Simulation summary

According to HSE06 on r2SCAN+rVV10 geometries, AlN in the flat-layer P6_3/mmc-type hexagonal structure (planarity imposed), with Mg on 8.33% and Si on 8.33% of cation sites (clamped to the wurtzite phase's (0001) plane at +1% biaxial strain, one quasi-random Al40Mg4Si4N48 cell) (remark: not checked against measurements) has a ΔE vs. wurtzite film of 344.2 meV per formula unit.
According to optB86b-vdW on r2SCAN geometries, substitutional chromium on the tantalum site in TaN [P-6m2] (remark: not checked against measurements) has a Cr impurity formation energy, referenced to bulk Cr and bulk Ta of 2.02 eV.
At the PBE0-D3(BJ)//ωB97X-D3(BJ) level, the gas-phase dissociative ionization e⁻ + Pt(OH)(acac) → Pt(acac)⁺ + OH + 2 e⁻ (acac: acetylacetonato) (remark: not checked against measurements) shows a thermochemical threshold Eth(0 K) of 10.51 eV.
At the LAK on r2SCAN geometries level, an O atom (bonded to 2 Ga and 1 Zn; 2.84 Å from the defect) at interstitial H (charge -1; as a hydroxyl; nearest metals Ga at 2.4 Å, Zn at 2.5 Å, Zn at 2.5 Å, Ga at 2.8 Å and Ga at 3.0 Å) in amorphous Ga-Zn-O with Ga:Zn = 1:1 (remark: such values missed their lab check; a learned potential made the glass; metals trap two of the electrons) shows a NQCC C_Q for ¹⁷O of 4.66 MHz.
At the HSE06 hybrid DFT level, Sn on Ga's site next to interstitial H in wurtzite GaN [P63mc] (net spin 0 μB at charge +2 and 1 μB at charge +1, in a metastable form at charge +2) (remark: one charge is never the lowest (negative U); the pair isn't bound at some charges; one vibration describes it poorly; such barriers missed their lab check, and real ones can be far lower) shows a classical barrier for hole capture at charge state +1 (configuration-coordinate diagram) of 0.71 eV.
At the rev-vdW-DF2 level, hydrogen loss from adsorbed Si3H8 (Si3H8* → SiH3SiH2SiH2* + H*) on the Si-terminated C54-TiSi2(111) slab carrying 1.7 preadsorbed C6H6/nm² (1.82 nm² cell) (remark: this method missed its lab check on clean surfaces' barriers; the saddle is mainly another motion than the bond's breaking) shows an apparent activation energy relative to the gas-phase reactant of -0.97 eV.
At the DD-r2SCAN + one-dimensional multiphonon theory with HSE06 coupling level, substitutional lead on the zinc site in ZnSe (net spin 0 μB at charge +2 and 1 μB at charge +1) (remark: other routes probably dominate; such values missed their lab check badly, and real capture can be far faster) shows a σp(T = 300 K) for direct multiphonon capture of a hole at a defect of charge +1 of 1e-20 cm².
According to r2SCAN+rVV10, a gain peak (mostly the bend of OH bonded to Ga and In; the higher in wavenumber of 2 such) in the infrared difference spectrum (after less before, reacting groups only, field normal to the surface, 20 cm-1 line width) of the step O-H* + O-WF5* → (O)2WF4* + HF (earlier: WF6 binds at O-H and loses F as HF) on amorphous InGaZnO4 with a surface OH density of 6.9 nm⁻² (1.2 nm² cell) (remark: such values missed their lab check in r2SCAN+rVV10; one small patch, and a learned potential made the glass; the product may have lower forms) has a vibrational frequency in the harmonic approximation of 1133 cm-1.
At the r2SCAN meta-GGA level, a Zn atom (bonded to 4 O; 2.99 Å from the defect) at an O vacancy holding two H (charge +2; as one H on metal and a hydroxyl; the missing O was bonded to 3 In and 1 Zn; nearest metals In at 2.0 Å, Zn at 2.3 Å, In at 2.4 Å, In at 2.8 Å and Zn at 2.8 Å) in non-crystalline In–Ga–Zn oxide with [In]:[Ga]:[Zn] = 2:1:3 (remark: not checked against measurements; a learned potential made the glass; without the cell's charged background, about 0.2 eV higher per unit of positive charge; with the core hole its sign may differ) shows an initial-state Zn 1s core-level binding energy shift relative to the Zn average in the defect-free film of 0.14 eV and a Zn 1s binding energy shift in the initial-state approximation, relative to the same atom without the defect of 0.19 eV.
At the r2SCAN on HSE06 geometries level, interstitial W in zinc-blende GaAs [F-43m] (charge +1, spin 1/2, about C3v symmetry, nucleus: Ga with 4 As at 2.44 to 2.46 Å, 4.73 Å from the atom with the most spin, mean of 3 alike) (remark: the isotropic part lacks core polarization; in a test radical the isotropic part was over 25% off the all-electron value) shows a ⁶⁹Ga isotropic hyperfine coupling of 18.0 MHz and a b(⁶⁹Ga) (axial hf term, A∥ = a + 2b) of 1.52 MHz.
At the PBEsol on rescaled r2SCAN geometries level, an additional Ar atom in a-WSi2 (in one cell, at the most stable site, with nearby atoms Si 2.71, Si 2.84, Si 2.91, Si 2.97, Si 3.05, Si 3.07, Si 3.14, Si 3.21, Si 3.21, Si 3.25, Si 3.31, W 3.38, W 3.44, W 3.45, W 3.49, W 3.60, W 3.70, W 3.94 Å away, without zero-point energy) (remark: not checked against measurements; a site's energy may be too low, if the glass itself settled; a most stable site has a host atom moved to another place, and a lower one may have been missed; a learned potential made the glass) shows an Es at the lowest-energy site per atom, relative to gas-phase Ar of 4.03 eV.
According to HISS, an Hf2=O• dangling bond near the a-HfO2/1L WS2 interface (1.5 Å into the amorphous HfO2 from interface 2) (remark: one site in one model; the same calculation in HSE06 missed its lab check) has a (+1/-1) charge transition level above the VBM of monolayer WS2 of 0.18 eV.
According to harmonic transition-state theory on RPBE//rev-vdW-DF2, the reaction SiHCl3* → SiHCl2* + Cl* on Ni/Si-terminated NiSi(111) precovered with 6.9 Cl per nm² (1.16 nm² cell) (remark: the layer rearranges into a higher form than its reference, and a lower one may exist) has a common logarithm of the rate constant of the back reaction in s⁻¹ per site, at 300 °C and unit coverages of -0.3 and a log10 of the unblocked reaction probability per gas-surface encounter at 300 °C (no blocking by the layer) of -31.6.
At the HSE06 hybrid DFT level, a defect pair of a substitutional selenium atom and a substitutional tin atom in Si (charge +1, spin 1/2, about C3v symmetry, nucleus: Se with 3 Si at 2.51 Å and 1 Sn at 2.71 Å, part of the defect, 2.51 Å from the atom with the most spin) (remark: probably depends on the cell's size; the isotropic part lacks core polarization; in a test radical the isotropic part was over 25% off the all-electron value) shows an isotropic part of the ⁷⁷Se hyperfine interaction of 1662 MHz and an axial part b of the ⁷⁷Se hyperfine interaction (A∥ = a_iso + 2b) of 7.68 MHz.
According to r2SCAN meta-GGA, an In atom (bonded to 5 O; 3.87 Å from the defect) at an O vacancy holding one H (charge -1; as H on metal; the missing O was bonded to 3 Ga; nearest metals Ga at 1.6 Å, In at 2.2 Å, Ga at 2.3 Å, Ga at 2.9 Å and Ga at 3.4 Å) in amorphous In-Ga-O with In:Ga = 1:2 (remark: not checked against measurements; a learned potential made the glass; metals trap two of the electrons, and in HSE06 such forms are almost never as stable as charge +1; without the cell's charged background, about 0.2 eV higher per unit of positive charge; with the core hole its sign may differ) has an initial-state In 1s core-level binding energy shift relative to the In average in the defect-free film of 0.29 eV and an In 1s binding energy shift in the initial-state approximation, relative to the same atom without the defect of 0.06 eV.
At the HSE06 on r2SCAN geometries level, interstitial Ru in amorphous La2Hf2O7 (charge 0, mean over cells) (remark: not checked against measurements; a learned potential made the glass) shows an effective migration barrier over 10 Å, measured from the lowest site of 2.56 eV.
At the LAK on r2SCAN geometries level, a Zn atom (bonded to 4 O; 2.99 Å from the defect) at interstitial H (charge -1; as a hydroxyl; nearest metals Zn at 2.4 Å, Zn at 2.5 Å, Zn at 2.7 Å, Zn at 2.8 Å and Zn at 2.8 Å) in amorphous In-Zn-O with In:Zn = 1:5 (remark: such values missed their lab check; a learned potential made the glass; it may ionize in a larger cell; metals trap two of the electrons, and in HSE06 such forms are almost never as stable as charge +1; the sign means little, as η is near 1) shows a C_Q(⁶⁷Zn) of 16.6 MHz.
At the DFT-LDA level, polar orthorhombic HfO2 (space group 29) with cation-site Lu at 6.25% and compensating O vacancies on 1.56% of the O sublattice ((001) film at -2% biaxial strain, one quasi-random Hf30Lu2O63 cell) (remark: not checked against measurements) shows a mean static k value at fixed strain of 19.8, an out-of-plane static dielectric constant at fixed strain of 20.9, a mean high-frequency relative permittivity of 5.11, a static dielectric constant along the long a axis at fixed strain of 17.5, a b-axis static k value at fixed strain of 20.9 and a static relative permittivity εr along the polar c-axis at constant strain of 20.9.
According to r2SCAN+rVV10, the reaction O-Sb(NMe2)2* + H → O-Sb(NMe2)(NMeCH2)* + H2 (hydrogen abstraction by a radical; following O-H* + Sb(NMe2)3 → O-Sb(NMe2)2* + HNMe2; the grafted Sb is bonded to one O of the surface) on α-cristobalite SiO2(101) with single silanols (one OH per surface Si) at 4.9 per nm² (1.63 nm² cell) (remark: not checked against measurements) has a binding energy before reaction (negative if bound) of -0.09 eV, an energy of the separated products relative to the separated reactants of -0.67 eV, an energy of the adsorbed products relative to the separated reactants, before desorption of -0.72 eV and a desorption energy E_des (gaseous product) of 0.05 eV.
According to r2SCAN meta-GGA, iodine in an interstitial position in IrSi [Pnma] (another low site, I takes a site of Si and pushes that atom out, I next to 6 Ir and 2 Si, host Si displaced off the lattice sites, 0.12 Å from the nearest ideal Si site) (remark: not checked against measurements; the lowest interstitial has a host atom off its site, which may take a high barrier to reach; the small cell strains the interstitial, raising its energy) has an energy relative to the most stable r2SCAN site (I with 6 Ir and 3 Si neighbors, host Si displaced off the lattice sites) excluding zero-point energy of 0.07 eV.
At the RPBE//rev-vdW-DF2 level, CCHCHC adsorbed on N-precovered Ir(111) with 3.9 N atoms per nm² (1.03 nm² cell) (remark: the same calculation in rev-vdW-DF2 missed its lab check on clean surfaces) shows an energy of formation from CH4(g) and H2(g) of 6.12 eV and a change in adsorbate binding energy from the clean surface (positive = weakened, negative = strengthened) of 0.93 eV.
At the r2SCAN with a full core hole level, an O atom (neighbours Zn at 1.90 Å (which has 4 O), In at 2.10 Å (5 O), In at 2.15 Å (6 O)) in amorphous In-Zn-O with In:Zn = 2:1 (defect-free, quenched sample 2, 1 eV broadening, energy scale calibrated to ZnO's measured peak) (remark: such values missed their lab check; a learned potential made the glass) shows an O K-edge onset energy (σ = 0.25 Mb) of 531.39 eV, a normalized first moment of the O K-edge XAS spectrum over 528–548 eV of 537.97 eV, an O K-edge XANES peak energy (peak 1 of 2) of 533.9 eV and an O K-edge absorption peak energy (2nd of 2 peaks) of 537.7 eV.
At the harmonic transition-state theory on r2SCAN+rVV10//rev-vdW-DF2 level, the reaction Ni(PF3)4* → Ni(PF3)3* + PF3* on Al-terminated Ni2Al3(10-11) (remark: the same calculation in rev-vdW-DF2 missed its lab check on barriers; an adsorbate has partly split; only an estimate, as no saddle converged) shows a common logarithm of the rate constant of the back reaction in s⁻¹ per site, at 300 °C and unit coverages of -15.6.
According to PBE0-D3(BJ) on r2SCAN+rVV10 geometries, the reaction Si-O + HBr → Si-Br + H-O of one molecule with one Si-O bond in amorphous Si4O5N2 (at one 1.64 Å bond picked for a low transition state and for a low product, with the attacked Si bonded to 3 O and 1 N, and the leaving O to 2 Si at an angle of 94° to the bond) (remark: the same calculation in r2SCAN+rVV10 missed its lab check on reaction energies; a learned potential made the glass) has a product-state energy with the free molecule plus empty glass as the zero of energy (negative = more stable) of -0.49 eV.
According to RPBE//r2SCAN+rVV10, the reaction Zr(OCH3)3* + F* + CH3OH(g) → Zr(OCH3)4* + HF(g) at the added Zr atom (originally bonded to 6 F) on β-ZrF4(100) with one additional formula unit of ZrF4 (1.54 nm² cell) (remark: not checked against measurements) has an energy of reaction for ligand uptake of 0.48 eV.
According to r2SCAN meta-GGA, a defect pair of substitutional silicon on the aluminum site and substitutional zinc on the aluminum site in AlN (charge 0, C1 symmetry, atom: the defect's Si, with 4 N as neighbours) has a single-atom spring constant k_max along the stiffest direction with all other atoms clamped of 35.4 eV/Å², an on-site IFC (intermediate axis, other atoms fixed) of 30.1 eV/Å² and a smallest eigenvalue of the on-site force-constant matrix with all other atoms held fixed of 28.9 eV/Å².
At the HSE06 on r2SCAN geometries level, an In atom (bonded to 5 O at 2.05 to 2.24 Å) in amorphous In-Ga-O with In:Ga = 3:1 (defect-free, quenched sample 7) (remark: such values missed their lab check, which had only other elements; a learned potential made the glass) shows a ¹¹⁵In quadrupolar coupling constant C_Q of -280 MHz.
According to r2SCAN+rVV10, tetragonal (P42/nmc) Hf0.5Zr0.5O2 with Sc on 12.5% of the cation sites and Mo on 6.25% of the cation sites (stress-free, one quasi-random Hf13Zr13Sc4Mo2O64 cell) (remark: not checked against measurements) has a smallest pseudocubic lattice constant of 5.058 Å, a length of the middle pseudocubic axis of 5.071 Å and a longest pseudocubic axis of 5.179 Å.
At the r2SCAN on r2SCAN+rVV10 geometries level, a C atom (bonded to H and 2 C, and to 2 Ta of the surface; one of 5 alike) of intact adsorbed aniline on adsorbate-free Ta (110) facet (coverage 0.81 per nm²) shows a Bader effective charge of carbon in the ground state of -0.25 e, a Bader charge on C in the core-hole state, including the charge of the hole of -1.32 e, a gain in QTAIM electron population of the adsorbate due to the core hole (exaggerates the charge transfer) of 0.79 and a CLS_max − CLS_min for C 1s over like atoms (initial state) of 0.17 eV.
At the optB88-vdW on rev-vdW-DF2 geometries level, an ordered monolayer of the thiol C4H10S (R-SH → RS* + ½ H2, R = butyl) on Al(111) (clean surface) (remark: not checked against measurements; a thicker slab binds a little more weakly; a small difference, which magnifies errors) shows a grafting energy per additional molecule between grafting densities of 3.63 and 4.15 nm⁻² (negative = favourable) of -1.5 eV and a grafting energy per additional molecule between grafting densities of 4.15 and 4.84 nm⁻² (negative = favourable) of -1.3 eV.
According to r2SCAN ΔSCF, an In atom (with a share of the trapped electrons; neighbours O at 2.13, 2.16 and 2.22 Å; nearest metal In at 3.09 Å; 1.66 Å from the defect) at an O vacancy (charge 0; the missing O was bonded to 2 In and 2 Zn; nearest metals In at 1.7 Å, In at 2.0 Å, Zn at 2.1 Å, Zn at 2.5 Å and In at 3.6 Å) in amorphous In-Zn-O with In:Zn = 1:1 (remark: not checked against measurements; a learned potential made the glass) has an In 3d core-level binding energy shift relative to the In average in the defect-free film of -0.22 eV.
At the r2SCAN meta-GGA level, an In atom (bonded to 6 O; to 5 O without the defect; 3.94 Å from the defect) at an O vacancy with one H 2.6 Å away (charge -1; as H on metal; the missing O was bonded to 1 In, 1 Ga and 2 Zn; the metals nearest to the vacant site are Ga at 1.6 Å, In at 1.7 Å, Zn at 2.2 Å, Zn at 2.3 Å and Zn at 3.6 Å) in non-crystalline In–Ga–Zn oxide with [In]:[Ga]:[Zn] = 2:1:1 (remark: not checked against measurements; a learned potential made the glass; metals trap two of the electrons, and in HSE06 such forms are almost never as stable as charge +1; without the cell's charged background, about 0.2 eV higher per unit of positive charge; with the core hole its sign may differ) shows an initial-state In 1s core-level binding energy shift relative to the In average in the defect-free film of 0.05 eV and an In 1s binding energy shift in the initial-state approximation, relative to the same atom without the defect of -0.09 eV.